{"formula": "Al₃CuNiPdY₃", "sg": "No. 143", "xc": "r2SCAN+rVV10", "DOS within ~0.4 eV of EF [states/eV per atom]": 0.645}
{"formula": "Ge₃SiSr₄", "sg": "No. 25", "case": "substitutional Ga impurity at the Ge site (site 1 of 3), 1 of 12 replaced", "xc": "r2SCAN+rVV10", "DOS within ~0.4 eV of EF [states/eV per atom]": 0.313}
{"formula": "Al₃Cu₂Hf₂NiSc", "sg": "No. 38", "case": "neutral Sc vacancy, 36-atom supercell", "xc": "GGA-PBEsol", "DOS within ~0.4 eV of EF [states/eV per atom]": 0.653}
{"formula": "AuSiY", "sg": "No. 157", "xc": "mBEEF", "DOS within ~0.4 eV of EF [states/eV per atom]": 0.187}
{"formula": "Pd₄Zr₃", "sg": "No. 148", "case": "substitutional Li impurity at the Pd site (site 2 of 3), 1 of 16 replaced", "xc": "HISS", "DOS within ~0.4 eV of EF [states/eV per atom]": 0.483}
{"formula": "Mn4Co5Ni", "sg": "P4/mmm", "case": "neutral Ni-on-Mn antisite (14-fold site), 40-atom cell", "xc": "GGA-PBEsol", "DOS within ~0.4 eV of EF [states/eV per atom]": 1.211, "spin polarisation in the vicinity of the Fermi level [%]": 15.57, "total spin moment ms of the cell [μB]": 67.17, "highest spin moment of any atom [μB]": 2.759}
{"formula": "AlCu₂InPt₂Ti₂", "sg": "No. 115", "case": "substitutional Nb impurity at the Ti site (14-fold site), 1 of 8 replaced", "xc": "BEEF-vdW", "DOS within ~0.4 eV of EF [states/eV per atom]": 0.437}
{"formula": "Al₂Ca₄Cu₅Zn", "sg": "No. 38", "xc": "OFR2", "DOS within ~0.4 eV of EF [states/eV per atom]": 0.469}